Calculated properties

UNCl (P4/nmm, tetragonal) / r²SCAN (remark: doubtful) / mean density of states in a window of roughly ±0.4 eV centred on E_F: 0.653 states/eV per atom / spin polarisation of the electronic states near the Fermi level: 99.91 %
Al₄Ga₃ZnLa₂ (P-4m2, tetragonal) / r²SCAN / mean density of states in a window of roughly ±0.4 eV centred on E_F: 0.371 states/eV per atom
Ba4MgAg2 (P63/mmc), neutral Mg-on-Ag antisite, 42-atom cell, from the pure elements / HSE06 (remark: doubtful: it includes the strain energy of another functional's geometry) / E_f: 0.59 eV
Al₄CuMo (I4/mmm, tetragonal), neutral missing Mo atom (VMo), 24-site supercell, all Δμ = 0 relative to the elemental phases / r²SCAN+D3(BJ) / E_f: 3.90 eV